First-principles data

| Crystal | Space group | System | Functional | Density of states within about 0.4 eV of the Fermi level [states/eV per atom] |
|---|---|---|---|---|
| La₂Pd₃IrGe₄ | P4mm | Zn_Ge center (next to 2 Ir and 2 Pd), with 25% zinc | PBE | 0.635 |